First-principles data

SevenNet-0 (machine-learned potential) run on Bi2ScAlO6 (R3) finished: bulk modulus B = 102 GPa
DFT (PBEsol) run on CdSbO3 (R3, no. 146) finished: bulk modulus B = 118 GPa
hybrid DFT (HSE06) run on BaAg2SnSe3Te (P1, no. 1), zinc replacing silver (Zn_{Ag}) (site 1 of 2), 1 in every 8 substituted (remark: doubtful) finished: calculated largest E_g near the Fermi energy = 0.914 eV
PBEsol+DMFT run on FePt9Ga2 (P4/mmm, no. 123) (remark: not the ground state) finished: maximum dynamically screened moment of a d shell in the paramagnetic state = 2.919 μ_B, largest instantaneous d-shell magnetic moment = 3.049 μ_B
DD-r²SCANH run on CsMgH3 (R-3m), Na substituting for Mg (site 1 of 2), 8.33% Na (remark: doubtful) finished: net spin magnetization integrated over the cell = 1 μ_B
optPBE-vdW run on Ba2Pd4AuGe3 (P-4m2, no. 115), mercury replacing gold (Hg_{Au}), 1 in every 4 substituted finished: DOS within ~0.4 eV of E_F = 0.524 states/eV per atom
PET-OMAD-S (machine-learned potential) run on Pd3In (Pm-3m, no. 221) finished: bulk modulus B = 157 GPa
HISS run on tetragonal platinum(II) sulfide finished: calculated largest E_g near the Fermi energy = 2.300 eV, calculated highest occupied to lowest unoccupied eigenvalue gap = 2.300 eV; vs experiment: optical gap = 0.8 eV (298 K)
DFT (r2SCAN) run on Nb3CN2 (R32, no. 155), hafnium replacing niobium (Hf_{Nb}) (site 1 of 2), 1 in every 24 substituted finished: DOS within ~0.4 eV of E_F = 0.353 states/eV per atom
r²SCAN+D3(BJ) run on (110) silver astatide surface (F-43m, no. 216), t_film = 11.7 Å (remark: doubtful: the cells may differ in a second way, such as a distortion that only some of them made, so their differences needn't come from the stated change) finished: valence band maximum below the vacuum level = 5.79 eV
DFT (r2SCAN) run on MgPt2Si2 (C2/m, no. 12) finished: shortest nearest-neighbor distance = 2.408 Å
rev-vdW-DF2 run on TaNb2WS8 (Imm2, no. 44) finished: atomic volume = 19.1 A^3/atom